MACE-MPA-0 (machine-learned potential) gives a 2D slab of Fe4SeS3 (remark: doubtful: the cell and its end members may not have kept one structure) a mixing energy relative to isostructural FeS and FeSe sheets of 4.514 meV/atom.